Computed values

| Formula | Symmetry | System | Method | Remark | Surface energy [J/m^2] |
|---|---|---|---|---|---|
| NiAg2Zn5 | I4/mmm | (100) surface, 10.0 Å film | MACE-MPA-0 (machine-learned potential) | - | 0.95 |
| monoclinic CuMgCa | P2₁/c | (110)-oriented surface, 8.3 Å thin film | MS-PBEl | doubtful: it includes the strain energy of another functional's geometry | 0.85 |
| tetragonal SnV₂ | I4/mmm | (100)-oriented surface, 6.5 Å thin film | DFT (PBEsol) | - | 2.18 |
| monoclinic AlAuS₂ | C2/c | (001)-oriented surface, 11.7 Å thin film | r2SCAN+SOC | - | 0.37 |
| Fe2Ir | Cmcm | (001) surface, 6.0 Å film | r2SCAN meta-GGA | not the ground state; doubtful: it includes the strain energy of another functional's geometry | 1.26 |
| TlCO2H | Pnna | (001) surface, 8.7 Å film | WC | doubtful: it includes the strain energy of another functional's geometry | 0.22 |
| Ti5Au2Al | I4/mmm | (100) surface, 10.0 Å film | optB88-vdW | doubtful: it includes the strain energy of another functional's geometry | 1.88 |
| monoclinic CoRh₄ | C2/m | (001)-oriented surface, 16.8 Å thin film | r2SCAN meta-GGA | - | 2.39 |
| CaAu2In | P63/mmc | (10-10) surface, 8.1 Å film | SevenNet-l3i5 (machine-learned potential) | - | 0.68 |
| CsCaMnCl6 | C2 | (100) surface, 10.4 Å film | r2SCAN meta-GGA | - | 0.17 |
| Eu | P63/mmc | (11-20) surface, 11.4 Å film | DFT (PBEsol) | - | 0.64 |
| orthorhombic ZnCo₂Sc₂ | Immm | (100)-oriented surface, 11.8 Å thin film | vdW-DF2 | doubtful: it includes the strain energy of another functional's geometry | 1.56 |